We ran GGA-PBEsol on a (10-10)-oriented anti-CdI2-type ditantalum carbide surface (film 5.4 angstroms in thickness) and found that its density of electronic states g(E) within roughly 0.2 eV on either side of the Fermi level is 0.968 states/eV per atom.

When Zr2CAl MAX phase (P63/mmc) is calculated with r²SCAN, the density of electronic states g(E) within roughly 0.2 eV on either side of the Fermi level is 0.305 states/eV per atom.

We ran GGA-PBEsol on a (100)-oriented Ni1 Pd1 surface (C2/m) (film 12.8 angstroms in thickness) and found that its density of electronic states g(E) within roughly 0.2 eV on either side of the Fermi level is 1.620 states/eV per atom, its spin polarisation near the Fermi level is -77.78 % and its largest on-site spin moment is 0.853 μ_B.

We ran GGA-PBE on Au1 In1 Pd1 Pt1 (Pmm2) and found that its density of electronic states g(E) within roughly 0.2 eV on either side of the Fermi level is 0.288 states/eV per atom, its average band velocity magnitude at E_F is 8.303 10⁵ m/s, its Hill shear modulus is 39.61 GPa, its Hill-averaged Young's modulus is 109.3 GPa, its Poisson's ratio (Voigt–Reuss–Hill average) is 0.380 and its longitudinal sound speed in the polycrystalline material is 3.718 km/s.